Computed values

When Hf3CS3 [P2_1/m] is calculated with r2SCAN+rVV10, from the Fermi surface, the ⟨ħω_p⟩ is 2.43 eV.